First-principles data

r2SCAN-D4/SMD//B3LYP-D4 with no outer waters and a literature proton hydration energy gives the aqueous half-reaction [Ru(NO3)(H2O)5]²⁺ + e⁻ ⇌ [Ru(NO3)(H2O)5]⁺ (ligand, in any protonation state: nitrate) (remark: the same calculation in ωB97M-V/SMD missed its lab check; the method's mean absolute error on like measurements is 0.26 V) a standard reduction potential vs SHE of 0.40 V.
harmonic transition-state theory on RPBE//rev-vdW-DF2 predicts that the reaction NiCl2* → NiCl* + Cl* on Ni-terminated δ-Ni2Si(100) (axes b < a < c) has a log10 of the forward rate constant in s⁻¹ (200 °C) of 10.4, a log10 of the forward rate constant in s⁻¹ (300 °C) of 10.8, a log10 of the forward rate constant in s⁻¹ (400 °C) of 11.1, a log10 of the backward rate constant in s⁻¹ (300 °C, per site at unit coverages) of 9.9 and a log10 of the reaction probability per collision from the gas (300 °C) of 0.0.